Calculated properties

Q: What does HSE06 hybrid DFT give for the C<sub>Se</sub> defect in Ge<sub>4</sub>Se<sub>3</sub>S in P-1 (ordered alloy, Wyckoff position 2i, CN = 3 (Ge), d<sub>avg</sub> = 2.57 Å, Δμ = 0 relative to the pure elements) (remark: not checked against measurements)?
A: The energy of defect formation with the Fermi level at the gap centre is 3.28 eV, the thermodynamically stable charge state at E<sub>F</sub> = E<sub>VBM</sub> + E<sub>g</sub>/2 is -2 e, the E<sub>f</sub>(q = 0, E<sub>F</sub> = E<sub>VBM</sub>) is 4.08 eV, the E<sub>f</sub>(q = -1, E<sub>F</sub> = E<sub>VBM</sub>) is 4.31 eV and the E<sub>f</sub>(q = -2, E<sub>F</sub> = E<sub>VBM</sub>) is 4.76 eV.